Calculated properties

MnIn₂F₆ (space group P-1); HSE06+D3; energy of formation -2.53 eV/atom
Sc₃AsS₂ (space group Immm); DFT-r2SCAN; shear modulus 63 GPa; Young's modulus 155 GPa